When Y6CSe2S3 (space group C2/m) is calculated with DFT (r2SCAN), the mean Bader charge on yttrium atoms is 1.74 e, the mean Bader charge on carbon atoms is -2.45 e, the mean Bader charge on selenium atoms is -1.54 e and the mean Bader charge on sulfur atoms is -1.64 e.
We ran DFT (r2SCAN) on RuCuGa₂ (space group P4/mmm) and found that its mean Bader charge on ruthenium atoms is -0.66 e, its mean Bader charge on copper atoms is -0.11 e and its mean Bader charge on gallium atoms is 0.38 e.
We ran DFT (r2SCAN) on HfCo₄Cu (space group F4̄3m) and found that its mean Bader charge on hafnium atoms is 1.61 e, its mean Bader charge on cobalt atoms is -0.36 e and its mean Bader charge on copper atoms is -0.16 e.
We ran r2SCAN+rVV10 on K₂MnZr₂Te₆ (space group C2/m) and found that its mean Bader charge on potassium atoms is 0.80 e, its mean Bader charge on manganese atoms is 1.04 e, its mean Bader charge on zirconium atoms is 1.84 e and its mean Bader charge on tellurium atoms is -1.05 e.
We ran DFT (r2SCAN) on Sr5Mg24 (space group I-43m) and found that its mean Bader charge on strontium atoms is 1.15 e and its mean Bader charge on magnesium atoms is -0.17 e.
When ScPdGe (space group P6̄2m) is calculated with DFT (r2SCAN), the mean Bader charge on scandium atoms is 1.60 e, the mean Bader charge on palladium atoms is -0.82 e and the mean Bader charge on germanium atoms is -0.78 e.
When Mg₂Ni₆N (space group Fm3̄m) is calculated with DFT (r2SCAN), the mean Bader charge on magnesium atoms is 1.59 e, the mean Bader charge on nickel atoms is -0.33 e and the mean Bader charge on nitrogen atoms is -1.21 e.
We ran DFT (r2SCAN) on Ni₂ZrGe (space group Cmcm) and found that its mean Bader charge on nickel atoms is -0.56 e, its mean Bader charge on zirconium atoms is 1.65 e and its mean Bader charge on germanium atoms is -0.53 e.
When La3Ag4In7 (space group C2/m) is calculated with DFT (r2SCAN), the mean Bader charge on lanthanum atoms is 1.47 e, the mean Bader charge on silver atoms is -0.75 e and the mean Bader charge on indium atoms is -0.20 e.
When MgMn₅FeO₁₂ (space group P1) is calculated with r2SCAN+U+rVV10, the mean Bader charge on magnesium atoms is 1.77 e, the mean Bader charge on manganese atoms is 1.94 e, the mean Bader charge on iron atoms is 1.91 e and the mean Bader charge on oxygen atoms is -1.12 e.
We ran DFT (r2SCAN) on Hf₃Pd₄Bi₄ (space group I4̄2m) and found that its mean Bader charge on hafnium atoms is 1.70 e, its mean Bader charge on palladium atoms is -1.07 e and its mean Bader charge on bismuth atoms is -0.20 e.
We ran r2SCAN+rVV10 on C₁₆H₈Cl₂N₆NiO₄ (space group P1̄) and found that its mean Bader charge on nickel atoms is 1.19 e, its mean Bader charge on carbon atoms is 0.54 e, its mean Bader charge on oxygen atoms is -1.18 e, its mean Bader charge on nitrogen atoms is -0.98 e, its mean Bader charge on hydrogen atoms is 0.25 e and its mean Bader charge on chlorine atoms is -0.66 e.
We ran DFT (r2SCAN) on Sc₄MgPt₅ (space group P4/mmm) and found that its mean Bader charge on scandium atoms is 1.69 e, its mean Bader charge on magnesium atoms is 1.62 e and its mean Bader charge on platinum atoms is -1.67 e.
We ran DFT (r2SCAN) on Ni₈Al₂Sb (space group C2/m) and found that its mean Bader charge on nickel atoms is -0.53 e, its mean Bader charge on aluminum atoms is 1.96 e and its mean Bader charge on antimony atoms is 0.29 e.
When Cu₄Ge₃SiO₁₂ (space group Pmm2) is calculated with r2SCAN+U+rVV10, the mean Bader charge on copper atoms is 1.27 e, the mean Bader charge on germanium atoms is 2.47 e, the mean Bader charge on silicon atoms is 3.31 e and the mean Bader charge on oxygen atoms is -1.32 e.
When PdIn₆Ge₂ (space group P6̄2m) is calculated with DFT (r2SCAN), the mean Bader charge on palladium atoms is -0.89 e, the mean Bader charge on indium atoms is 0.35 e and the mean Bader charge on germanium atoms is -0.60 e.
We ran r2SCAN+rVV10 on C₁₂H₁₀CuN₂O₆ (space group Cc) and found that its mean Bader charge on nitrogen atoms is -1.27 e, its mean Bader charge on hydrogen atoms is 0.24 e, its mean Bader charge on copper atoms is 1.20 e, its mean Bader charge on carbon atoms is 0.52 e and its mean Bader charge on oxygen atoms is -1.22 e.
We ran DFT (r2SCAN) on Bi6SeO12 (space group R-3) and found that its mean Bader charge on bismuth atoms is 1.96 e, its mean Bader charge on selenium atoms is 2.83 e and its mean Bader charge on oxygen atoms is -1.21 e.
When Ti₄MnFe (space group P4/mmm) is calculated with DFT (r2SCAN), the mean Bader charge on titanium atoms is 0.83 e, the mean Bader charge on manganese atoms is -1.65 e and the mean Bader charge on iron atoms is -1.68 e.
When Ba3Hg10In (space group Immm) is calculated with DFT (r2SCAN), the mean Bader charge on barium atoms is 1.33 e, the mean Bader charge on mercury atoms is -0.42 e and the mean Bader charge on indium atoms is 0.22 e.
We ran r2SCAN+U+rVV10 on In₄CrBr₇ (space group C2/m) and found that its mean Bader charge on indium atoms is 0.77 e, its mean Bader charge on chromium atoms is 1.39 e and its mean Bader charge on bromine atoms is -0.64 e.
We ran r2SCAN+rVV10 on C₁₆H₁₄N₂O₃S (space group P1̄) and found that its mean Bader charge on carbon atoms is 0.10 e, its mean Bader charge on hydrogen atoms is 0.13 e, its mean Bader charge on oxygen atoms is -1.33 e, its mean Bader charge on nitrogen atoms is -1.32 e and its mean Bader charge on sulfur atoms is 3.20 e.
When Pd₃CuAl₂ (space group P4/mmm) is calculated with DFT (r2SCAN), the mean Bader charge on palladium atoms is -1.32 e, the mean Bader charge on copper atoms is 0.16 e and the mean Bader charge on aluminum atoms is 1.90 e.
We ran DFT (r2SCAN) on CeHfFe₂H₆ (space group R3̄m) and found that its mean Bader charge on cerium atoms is 1.81 e, its mean Bader charge on hafnium atoms is 1.74 e, its mean Bader charge on iron atoms is -0.18 e and its mean Bader charge on hydrogen atoms is -0.53 e.